First-principles data

- anti-ReO3 tricopper nitride: DFT (r2SCAN) density 6.25 g/cm³, cohesive energy 3.88 eV/atom; vs expt.: density 5.84 g/cm³ (D0_9)